{"compound": "a-InGaZnO4 model prepared by cooling at 3 K/ps", "system": "O atom (bonded to 3 Ga; 2.60 Å from the defect) at interstitial H (charge -1; as a hydroxyl; nearest metals Ga at 2.4 Å, Ga at 2.5 Å, Zn at 2.5 Å, Ga at 2.8 Å and In at 2.8 Å)", "method": "HSE06 on r2SCAN geometries", "remark": "such values missed their lab check; a learned potential made the glass; the structure isn't a minimum in HSE06; metals trap two of the electrons, and in HSE06 such forms are almost never as stable as charge +1; includes a lasting rearrangement of the glass", "quadrupole coupling C_Q of ¹⁷O [MHz]": 4.65}